P63/mmc Hf2S(0001) on Fm-3m CaS(100) by r²SCAN+rVV10 -> shortest nearest-neighbor distance across the interface 2.74 Å, interface dipole 2.42 eV
PbS(111) grown on ZrGeTe$_{4}$(010) by r²SCAN+rVV10 -> work of separation W$_{sep}$ 0.209 J m-2, shortest nearest-neighbor distance across the interface 3.60 Å, interface dipole -0.215 eV
Co$_{2}$FeSi(111) grown on MgBr$_{2}$(0001) by r²SCAN+rVV10 (remark: this method failed a lab check: work of separation) -> work of separation W$_{sep}$ 0.417 J m-2
TaRu(110)/WSe$_{2}$(0001) contact by r²SCAN+rVV10 with HSE06 band edges (remark: this method failed a lab check: a barrier's change between two metals on one substrate) -> φ$_{Bn}$ 0.615 eV, φ$_{Bp}$ 0.801 eV
P63/mmc WSe2(0001) on P63mc CdSe(0001)A by r²SCAN+rVV10 with HSE06 band edges -> barrier height for holes going from WSe$_{2}$ to CdSe 1.12 eV, barrier height for electrons going from CdSe to WSe$_{2}$ 1.08 eV
HfRuRh$_{2}$In$_{2}$ (space group P4mm), partner: GaN(10-10) by r²SCAN with HSE06's edges -> n-type Schottky barrier height on GaN(10$\bar{1}$0) (r2SCAN with HSE06 band edges) 1.83 eV, Φ$_{Bp}$ on GaN(10$\bar{1}$0) (r2SCAN, HSE06 band edges) 1.37 eV
VW$_{2}$Co (space group P4/mmm) by PBEsol -> shear modulus 82 GPa, E 222 GPa
In$_{x}$Al$_{1-x}$N (x = 0.25)–Al$_{x}$Ga$_{1-x}$N (x = 0.625) heterointerface, strained to GaN (10$\bar{1}$0) by HSE06 + spin-orbit coupling -> theoretical E$_{g}$(Al$_{0.625}$Ga$_{0.375}$N) 4.29 eV
bcc W(110)/TeO$_{2}$(101) contact by r²SCAN+rVV10 with HSE06 band edges (remark: this method failed a lab check: a barrier's change between two metals on one substrate) -> φ$_{Bn}$ 1.73 eV, φ$_{Bp}$ 2.40 eV
monolayer MoTe2 on Ti3C2Cl2 by r²SCAN+rVV10 with HSE06 band edges (remark: this method failed a lab check: a barrier's change between two contacts, against spectra) -> φ$_{Bn}$ 0.881 eV, φ$_{Bp}$ 0.495 eV
CuBr(100) deposited on hexagonal ZnS(10$\bar{1}$0) [4H polytype] by r²SCAN+rVV10 with HSE06 band edges -> barrier height for holes going from CuBr to ZnS 1.08 eV, barrier height for electrons going from ZnS to CuBr -0.170 eV
TaN(10$\bar{1}$1) [P$\bar{6}$2m] grown on CdCN$_{2}$(01$\bar{1}$2) by r²SCAN+rVV10 -> shortest nearest-neighbor distance across the interface 2.09 Å, interface dipole 0.196 eV
ScGe(001) grown on NiGe(101) by r²SCAN+rVV10 -> work of separation W$_{sep}$ 2.36 J m-2, shortest nearest-neighbor distance across the interface 2.29 Å, contact potential difference -1.04 eV
monolayer HfSe$_{2}$ stacked on monolayer HfS$_{2}$ by r²SCAN+rVV10 with HSE06 band edges (remark: this method failed a lab check: barrier for holes) -> barrier height for holes going from HfS$_{2}$ to HfSe$_{2}$ -0.997 eV
Ta6AlC6O2 (space group P-4m2) by r²SCAN -> theoretical bandgap energy 0.00 eV
LaH$_{2}$(110)/Nb$_{2}$O$_{5}$(100) contact by r²SCAN+rVV10 with HSE06 band edges (remark: this method failed a lab check: a barrier's change between two metals on one substrate) -> φ$_{Bn}$ 0.255 eV, φ$_{Bp}$ 3.85 eV
rhombohedral Al$_{2}$O$_{3}$(0001) grown on CdO(100) by r²SCAN+rVV10 -> work of separation W$_{sep}$ 1.76 J m-2, shortest nearest-neighbor distance across the interface 1.79 Å, interface dipole -0.459 eV
CaF$_{2}$(110) grown on ilmenite-type CaSnO$_{3}$(01$\bar{1}$2) by r²SCAN+rVV10 -> work of separation W$_{sep}$ 1.12 J m-2, shortest nearest-neighbor distance across the interface 2.05 Å, interface dipole -0.844 eV
TaSi$_{2}$/InAs(110) Schottky junction by r²SCAN -> interfacial energy 1.59 J m-2
Al$_{3}$Ba/amorphous SiO$_{2}$ interface by r²SCAN (remark: a learned potential made the glass) -> effective workfunction Φ$_{eff}$ 2.96 eV, Φ$_{m}$,vac (separated metal slab) 2.19 eV, W$_{sep}$ (unrelaxed) 1.30 J m-2
Fe$_{3}$Ge/Ge(100) Schottky junction by r²SCAN -> interfacial energy 1.97 J m-2
Zr$_{2}$Si(101) grown on AlN(11$\bar{2}$0), coincidence cell 2 by r²SCAN+rVV10 (remark: this method failed a lab check: work of separation) -> work of separation W$_{sep}$ 2.47 J m-2
N-terminated Ta$_{2}$N($\bar{1}$2$\bar{1}$1) covered by W(110) by r²SCAN+rVV10 -> work of separation W$_{sep}$ 4.46 J m-2, effective work of adhesion min(W$_{sep}$, 2γ_metal) 4.46 J m-2, equilibrium contact angle 81.9 degrees, separation between the metal and substrate slabs 1.34 Å
Sc$_{2}$Mg$_{2}$Pt (space group I4/mmm) by r²SCAN -> cell volume per atom 21.0 A^3/atom
monolayer BiTeI stacked on monolayer Sb$_{2}$Te$_{3}$ by r²SCAN+rVV10 -> E$_{bind}$ 12.2 meV Å⁻², separation between the two sheets 3.64 Å, interface dipole 0.0102 eV
monolayer MoTeS stacked on monolayer MoSe$_{2}$ by r²SCAN+rVV10 with HSE06 band edges (remark: this method failed a lab check: barrier for holes) -> barrier height for holes going from MoSe$_{2}$ to MoTeS 0.568 eV
C2/m Y2Si2O7(110) on Fdd2 PtF4(100) by r²SCAN+rVV10 -> work of separation W$_{sep}$ 1.25 J m-2, shortest nearest-neighbor distance across the interface 2.05 Å, interface dipole -3.77 eV
Zr$_{4}$W$_{2}$GaB$_{10}$ (space group P$\bar{6}$m2) by r²SCAN -> cell volume per atom 10.7 A^3/atom
BaZrO$_{3}$(110) grown on Y$_{3}$Al$_{5}$O$_{12}$(110) by r²SCAN+rVV10 -> shortest nearest-neighbor distance across the interface 1.75 Å
BeF$_{2}$(10$\bar{1}$1) deposited on LaOF(100) by r²SCAN+rVV10 with HSE06 band edges -> barrier height for holes going from BeF$_{2}$ to LaOF -5.06 eV, barrier height for electrons going from LaOF to BeF$_{2}$ -0.389 eV
CaSnO$_{3}$–BiGa$_{x}$In$_{1-x}$O$_{3}$ (x = 0.5) heterointerface, strained to SrHf$_{0.25}$Ti$_{0.75}$O$_{3}$ (001) by a dielectric-dependent hybrid + spin-orbit coupling -> barrier height for holes going from CaSnO$_{3}$ to BiGa$_{0.5}$In$_{0.5}$O$_{3}$ -1.68 eV, theoretical E$_{g}$(CaSnO$_{3}$) 5.00 eV, theoretical E$_{g}$(BiGa$_{0.5}$In$_{0.5}$O$_{3}$) 3.55 eV
Re(0001) grown on tetragonal MoO$_{2}$(101) by r²SCAN+rVV10 -> work of separation W$_{sep}$ 3.63 J m-2, shortest nearest-neighbor distance across the interface 2.02 Å